Q: What does ωB97X-D3(BJ) give for the gas-phase protolysis Ir(acac)(CO)2 + CH3CH(CH3)OH → Ir(CH3CH(CH3)O)(CO)2 + Hacac (Hacac: acetylacetone (enol), acac: acetylacetonate)?
A: The length of the newly formed Ir–O bond in the first product is 1.88 Å, the Ir-O Mayer BO (bond formed, product 1) is 0.92, the partial atomic charge (Hirshfeld) on Ir in product 1 is 0.15 e, the H-O distance (new bond, second product) is 1.01 Å and the second-product Mayer bond order for the newly created H–O bond is 0.86.